| Formula | Space group | Functional | Remark | net magnetic moment μ [Bohr magnetons per atom] |
|---|---|---|---|---|
| Sn4As3 | R-3m | DFT (PBE) | - | 0.0 |
| BaO₃Si | Cmc2₁ | PBE0 | - | 0.0 |
| CuI | Pmm2 | vdW-DF-cx | - | 0.0 |
| ClLaN₂Th | P3m1 | r2SCANh | - | 0.0 |
| GeMn₂Ni₄Sn | R3̄m | r2SCAN meta-GGA | - | 1.1 |
| F₆NaV₂ | P2/c | r2SCAN+U | the magnetic order is undecided | 0.6 |
| DyNbRh₆ | Fm3̄m | r2SCAN meta-GGA | 4f moments left out | 0.0 |
| Gd3(BO3)S3 | P-1 | r2SCAN meta-GGA | the magnetic order is undecided | 0.0 |
| S₂TaTi₃ | P4mm | r2SCAN+rVV10 | - | 0.0 |
| As₂K₂Na₂Zn | R3̄m | r2SCAN meta-GGA | - | 0.0 |
| Ca₄O₅U | I4/m | r2SCAN+U | - | 0.0 |
| MnScO3 | Cc | r2SCAN meta-GGA | the magnetic order is undecided | 0.8 |
| Cs₂F₆KY | P2₁/c | r2SCAN meta-GGA | - | 0.0 |
| Br₄LiLu | P2/c | r2SCAN+rVV10 | - | 0.0 |
| Al₈Fe₄Th | I4/mmm | r2SCAN meta-GGA | - | 0.0 |
| KNaO₆V₂ | C2/c | r2SCAN+rVV10 | - | 0.0 |
| Cl₈MnNi₃ | R3̄m | r2SCAN+U+rVV10 | - | 0.0 |
| Cl₂CrKS | P4/mmm | r2SCAN+rVV10 | - | 0.6 |
| Co2Nb4O13 | P-1 | r2SCAN+U | - | 0.0 |
| Ba2Ge | Pnma | r2SCAN+rVV10 | - | 0.0 |
| CLuSi₂V₂ | P4/mmm | r2SCAN meta-GGA | the magnetic order is undecided | 0.0 |
| Be₆Fe₂O₉ | Cm | r2SCAN+U | - | 0.0 |
| STe₂Ti₂ | R3̄m | r2SCAN+rVV10 | - | 0.0 |
| F₁₂LuSb₃ | Cm | r2SCAN+D3 | - | 0.0 |
| CsF₇Sc₂ | Cmcm | r2SCAN+rVV10 | - | 0.0 |
| ClLi | P4₂/mnm | r2SCAN meta-GGA | - | 0.0 |
| BiO₅Re | P2₁ | r2SCAN+rVV10 | - | 0.0 |
| HLiSe | P4/nmm | r2SCAN+rVV10 | - | 0.0 |
| Ca₂Cd₂P₂Te | R3̄m | r2SCAN+rVV10 | - | 0.0 |
| MnN₂Si | P4̄m2 | r2SCAN+rVV10 | - | 0.0 |
| AsCuMn₆Te₅ | Amm2 | r2SCAN meta-GGA | - | 0.0 |
| MnF2 | P-31m | DFT (PBE) | - | 0.6 |